First-principles data

NiZrF$_{6}$ [Fm$\bar{3}$m] by r²SCAN+U => shortest Ni–F distance 1.99 Å, shortest Zr–F distance 2.01 Å